Computed values

[TASK] Ba1 Ca1 O6 Sn2 (Imm2): me* = 0.35 m₀